Within GGA-PBEsol, Mn3V6TiZr2 [Immm, #71] (+0.5% strain applied along the [001] axis) is found to have a V/N of 14 Å3/atom.

Within GGA-PBEsol, TaPd2In [P4/mmm] (on the lattice of ZrPd2In) is found to have an average DOS within approximately ±0.2 eV of the Fermi level of 0.799 states/eV per atom, a mean carrier speed at the Fermi energy of 2.963 10⁵ m/s, an elastic stiffness coefficient c11 of 126.9 GPa, an elastic stiffness coefficient c12 of 140.4 GPa, an elastic stiffness coefficient c13 of 91.12 GPa and an elastic stiffness coefficient c33 of 135.0 GPa.

Zn3PbSeTe3 [Amm2, #38] (in the unit cell of HgZn3SeTe3) was studied in DFT-LDA, where its average DOS within approximately ±0.2 eV of the Fermi level equals 0.245 states/eV per atom.

Within PET-OMAD-S (machine-learned potential), Ga4ScY3 [Im-3m, #229] is found to have a heat of formation of -0.6 eV atom⁻¹.

TaZnCd2In3 [C2/m] was studied in r²SCAN, where its V/N equals 22 Å3/atom.

Within HSE, CdPbSTe [R3m, #160] (+3% biaxial strain parallel to (0001), zero out-of-plane strain) is found to have a calculated min. direct gap of 1.158 eV, a total energy per atom referenced to zero strain of 17.28 meV per atom and a direction-averaged in-plane stress σip (positive for tension) of 3.318 GPa.

Within Hartree-Fock, BaLa2PdO5 [P4/mbm] is found to have a threshold energy for strong absorption (10 per micrometer) of 13.53 eV, a reflectance (589 nm) of 6.676 %, an index of refraction at 589 nm of 1.697, an optical extinction coefficient at a wavelength of 589 nm of 0.000, an index of refraction at 193 nm of 1.756 and an optical extinction coefficient at a wavelength of 193 nm of 0.000.

Within GGA-PBEsol, NiRbO6I [P312, #149] is found to have a density of 4.439 g/cm3, a nearest-neighbor distance averaged over all atoms of 1.985 Å, a cell length a of 4.980 Å, a cell parameter along the c axis of 6.393 Å and an average Rb-site bond length (6 nearest neighbors) of 2.839 Å.

Within r²SCAN, MgYRh2Sn2 [P-3m1] is found to have an average DOS within approximately ±0.2 eV of the Fermi level of 0.438 states/eV per atom, a Hill-averaged shear modulus GH of 44.13 GPa, a polycrystalline Young's modulus (Hill) of 115.0 GPa, an elastic stiffness coefficient c11 of 193.9 GPa, an elastic stiffness coefficient c12 of 82.77 GPa and an elastic stiffness coefficient c13 of 58.33 GPa.

Within SOGGA, Sc4CSeS2 [P-1, #2] is found to have an average DOS within approximately ±0.4 eV of the Fermi level of 0.332 states/eV per atom.

Within PBEsol+SOC, Fe2Sr3O4Cl2 [I4/mmm, #139] is found to have a magnetic moment of 0.6 μ_B/atom.

TlAg2NaSe2 [P-3m1, #164] was studied in PET-OMat-S (machine-learned potential) (remark: without LO-TO splitting), where its ω_max(Γ) equals 148 1/cm.